Simulation summary

compound & space group & system & functional & result \\
\hline
Pb2ZrTiO6 & Pmm2 & -1.5% biaxial strain in the (100) plane & DFT-PBE & longest Pb bond length in the first coordination shell 2.639 angstrom; ε$_{zz}$ (z normal to the (100) plane) 1.185 % \\
lead(II) bromide & Pnma, #62 & +2% strain applied along the [100] axis & rev-vdW-DF2 & longest Pb bond length in the first coordination shell 3.063 angstrom; mean ε$_{trans}$ -0.401 % \\
PbTa2O6 & Pnma & +0.8% uniaxial strain along [001] & DFT-PBEsol & longest Pb bond length in the first coordination shell 2.739 angstrom; mean ε$_{trans}$ -0.262 % \\
RbPbI$_{2}$Br & Pmmm, #47 & at a pressure of 6 GPa & DFT-r2SCAN & longest Pb bond length in the first coordination shell 3.102 angstrom; volumetric strain -20.47 % \\